* stibnite (Sb2S3), under biaxial strain of +1.5% in the (001) plane: r²SCAN50 calculated smallest direct gap 3.888 eV; vs lab value: unstrained Sb2S3 (Pnma): smallest direct gap 1.72 eV (single crystal, direct, optical absorption)
* GaAgSe2 (space group P-4m2, #115): r²SCAN0 calculated smallest direct gap 1.830 eV; vs lab value: GaAgSe2 (chalcopyrite, I-42d): band gap 1.8 eV (298 K)